r2SCAN meta-GGA predicts that CGaHfSc2 in P4/mmm has an interband ε_2 at 3 eV of 24 and an interband ε_2 at 5 eV of 9.4.

r2SCAN meta-GGA predicts that AlFe2Ir in F-43m has an interband ε_2 at 3 eV of 16 and an interband ε_2 at 5 eV of 8.6.

r2SCAN meta-GGA predicts that Ag2AuLa3 in Cmmm has an interband ε_2 at 3 eV of 6.1 and an interband ε_2 at 5 eV of 6.6.

r2SCAN meta-GGA gives Ag3La3Pd2 in Cmcm an interband ε_2 at 0.5 eV of 70, an interband ε_2 at 0.75 eV of 48, an interband ε_2 at 1 eV of 34, an interband ε_2 at 1.25 eV of 25, an interband ε_2 at 1.5 eV of 18 and an interband ε_2 at 2 eV of 14.